First-principles data

Compound; Symmetry; System; Method; Remark; Result
TiTa2Ru4Al; P4/mmm, No. 123; -; HSE06; -; calculated E_g 0.0 eV
Sc2As; P-62m, No. 189; neutral vacant As site (Va_As) (site 1 of 2), 27-atom cell; PBEsol; -; near-Fermi-level density of states (DOS, window half-width ≈ 0.4 eV) 1.235 states/eV per atom
Sc3BSn; R-3m, No. 166; -; r²SCAN; -; calculated energy separation between the highest filled and lowest empty states 0.000 eV
Ir3ZnGa2(110) slab; P4/mmm, No. 123; 8.5 Å film; TM; doubtful: it includes the strain energy of another functional's geometry; γ_surf 2.2 J m-2